{"compound": "W(110) (clean surface)", "system": "tetrakis(dimethylamido)hafnium adsorbed on a full inhibitor layer of trimethoxy(propyl)silane (bound by Si(nPr)(OMe)3 → SiC5H13O2* + CH2O* + ½ H2; 2.0 per nm²), less one molecule per cell,, 1.48 nm² cell, gas at 10 Pa", "method": "transition-state theory on rev-vdW-DF2//r2SCAN+rVV10", "remark": "not checked against measurements; the reference layer relaxed to a lower form; with estimated vibrations", "base-10 logarithm of the equilibrium fractional coverage of the intact adsorbate at 250 °C, without reactions": -3.9}
{"compound": "Ru(0001) (clean surface)", "system": "(1-ethyl-1,4-cyclohexadiene)(ethylbenzene)ruthenium adsorbed on a full inhibitor layer of butanethiol (bound by BuSH → C4H9S* + ½ H2; 5.7 per nm²), less one molecule per cell,, 1.57 nm² cell, gas at 10 Pa", "method": "transition-state theory on r2SCAN+rVV10", "remark": "not checked against measurements; with estimated vibrations", "base-10 logarithm of the equilibrium fractional coverage of the intact adsorbate at 250 °C, without reactions": -8.3}
{"compound": "bare (100) face of TiN", "system": "tetrakis(dimethylamido)zirconium adsorbed, 1.16 nm² cell, gas at 10 Pa", "method": "transition-state theory on r2SCAN+rVV10", "remark": "not checked against measurements", "base-10 logarithm of the equilibrium fractional coverage of the intact adsorbate at 250 °C, without reactions": 0.0}
{"compound": "amorphous SiO2 slab terminated by 4.1 F per nm²", "system": "tricarbonyl(trimethylenemethane)ruthenium adsorbed, 1.45 nm² cell, gas at 10 Pa", "method": "transition-state theory on r2SCAN+rVV10", "remark": "not checked against measurements; one patch of a glass that a learned potential made; the slab has a lower form", "base-10 logarithm of the equilibrium fractional coverage of the intact adsorbate at 250 °C, without reactions": -7.4}
{"compound": "bare (110) face of NiAl", "system": "HfCl4 adsorbed on a full inhibitor layer of aniline (bound by aniline → C6H6N* + ½ H2; 4.3 per nm²), 0.92 nm² cell, gas at 10 Pa", "method": "transition-state theory on r2SCAN+rVV10", "remark": "not checked against measurements; with estimated vibrations", "base-10 logarithm of the equilibrium fractional coverage of the intact adsorbate at 250 °C, without reactions": -9.3}
{"compound": "a-HfO2 (6.7 OH/nm²)", "system": "(cyclopentadienyl)tris(dimethylamido)hafnium adsorbed on a full inhibitor layer of butylamine (bound by BuNH2 + OH* → C4H10N* + H2O; 4.2 per nm²), less one molecule per cell,, 1.19 nm² cell, gas at 10 Pa", "method": "transition-state theory on optB88-vdW//r2SCAN+rVV10", "remark": "not checked against measurements; one patch of a glass that a learned potential made; with estimated vibrations", "base-10 logarithm of the equilibrium fractional coverage of the intact adsorbate at 250 °C, without reactions": -5.7}
{"compound": "Cu(111) (clean surface)", "system": "tetrakis(dimethylamido)hafnium adsorbed on a full inhibitor layer of butanethiol (bound by BuSH → C4H9S* + ½ H2; 6.1 per nm²), 1.48 nm² cell, gas at 10 Pa", "method": "transition-state theory on optB88-vdW//r2SCAN+rVV10", "remark": "not checked against measurements; with estimated vibrations", "base-10 logarithm of the equilibrium fractional coverage of the intact adsorbate at 250 °C, without reactions": -9.2}
{"compound": "amorphous Si3N4 with surface densities of 4.3 NH2 and 4.3 NH per nm²", "system": "HfCl4 adsorbed on a full inhibitor layer of dichlorodimethylsilane (bound by SiMe2Cl2 + H* → SiC2H6Cl* + HCl; 2.6 per nm²), 1.16 nm² cell, gas at 10 Pa", "method": "transition-state theory on HSE06-D3(BJ)//r2SCAN+rVV10", "remark": "not checked against measurements; one patch of a glass that a learned potential made; the slab has a lower form; with estimated vibrations", "base-10 logarithm of the equilibrium fractional coverage of the intact adsorbate at 250 °C, without reactions": -8.1}